DFT results

With PBE0@PBE, we obtain for HfZrO4 in Cmmm a calculated smallest direct gap of 6.405 eV.
With r²SCAN, we obtain for ordered MgS0.75Te0.25 in Pm, No. 6 (+0.75% [010] uniaxial strain) a longest center-to-vertex distance in the S coordination polyhedron of 2.493 Å and a mean transverse normal strain of -0.281 %.
Calculations on macedonite (PbTiO3) ((001)-plane biaxial strain: +1.5%) with r²SCANh yield a calculated energy band gap of 2.7 eV.
With GGA-PBEsol, we obtain for ordered Mg0.5Zn0.5O in I41/amd, No. 141 (-0.5% [100] uniaxial strain) a unit-cell edge length c of 8.530 Å, a crystallographic density Dx of 5.301 g cm⁻³, an average nearest-neighbour interatomic distance of 2.100 Å, a distance from zinc to the closest atom in its first coordination shell of 2.108 Å, a longest center-to-vertex distance in the Zn coordination polyhedron of 2.168 Å and a mean transverse normal strain of 0.158 %.